InGaZnO$_4$ quenched into the amorphous state at 270 K ps⁻¹, O atom (bonded to 2 Ga and 1 Zn; 3.63 Å from the defect) at an O vacancy holding two H (charge +2; as one H on metal and a hydroxyl; the missing O was bonded to 2 In and 2 Zn; nearest metals Zn at 1.7 Å, Zn at 1.9 Å, In at 2.9 Å, In at 3.4 Å and Ga at 3.5 Å) | LAK on r2SCAN geometries (remark: such values missed their lab check; a learned potential made the glass; includes a lasting rearrangement of the glass) | ¹⁷O NMR quadrupolar coupling parameter C_Q 5.27 MHz